Sc₂Ag₂SnS₆ in C2/m, No. 12 by PBEsol -> calculated Eg^dir 0.768 eV
Mn3Fe3Ni4 in P4/mmm, (110) surface, 6.9 Å film by PBEsol -> specific surface energy 2.89 J/m^2
Ni₁₂AlSi₃ in P4/mmm, No. 123, Pt-for-Ni substitution (site 3 of 5), doped with 8.33% platinum by r2SCAN -> lattice parameter a 3.518 angstrom, c 14.11 angstrom, average bond length at the dopant site (12 nearest neighbors) 2.555 angstrom, lattice volume change on a per-atom basis 3.647 %
Be₃N₂, (101̄0)-cut slab, thickness of about 7 Å, with substitution of the outermost Be by Mn by r2SCAN (remark: doubtful) -> E_vac − E_CBM 2.91 eV
LiSr3Ru2O9 in P-3, Ca substituting for Sr (site 1 of 2), 1 in 9 by PBEsol+DMFT -> highest long-lived on-site d-electron moment in the paramagnetic (PM) phase 1.235 Bohr magnetons, largest instantaneous d-electron local moment 2.025 Bohr magnetons
(100)-oriented Zr₂ZnAl surface in I4/mmm, No. 139, 6.4 Å slab by HISS -> vacuum work function 3.73 eV
Pd2Au8Al in C2/m by EAM (force field) -> frequency of the lowest Γ-point optical mode (negative values denote imaginary frequencies) 54.89 1/cm
UNi₄In in F4̄3m, No. 216, Pb-for-In substitution, substituted fraction x = 1/4 by PBEsol -> energy of substitution 0.90 eV
RuRh₂NiAl₄ in Amm2, No. 38 by PBEsol -> atomic volume 12.8 Å3/atom
Ni₁₂ZnSb₃ in P4/mmm, No. 123 by r2SCAN -> formation energy from the elements -0.10 eV per atom
BaCuP2O7 in P-1, neutral O vacancy (site 2 of 7), 44-atom cell, from the pure elements by r2SCAN -> E_form 4.57 eV
FeBi2HfO6 in P21/c, (010) surface, 6.0 Å film by r2SCAN+rVV10 -> valence band maximum below the vacuum level 4.13 eV
RhAsTe, (001) film, about 12 Å thick, with Bi for the outermost As by PBEsol -> E_vac − E_CBM 4.41 eV
WRu₃Al₂ in P4/mmm, No. 123 by PET-OMat-S (machine-learned potential) -> frequency of the lowest Γ-point optical mode (negative values denote imaginary frequencies) 102.8 1/cm
Ni₅GeAs in P4/mmm, No. 123, neutral As self-interstitial, 28-atom supercell, elemental reference states by HSE06 (remark: doubtful: it includes the strain energy of another functional's geometry) -> E_form 2.48 eV
InAl₅PAs₅ in P3m1, No. 156, Sn-for-In substitution, substituted fraction x = 1/4 by r2SCAN -> lattice parameter a 4.025 angstrom, c 20.03 angstrom, average bond length at the dopant site (4 nearest neighbors) 2.635 angstrom, lattice volume change on a per-atom basis 0.340 %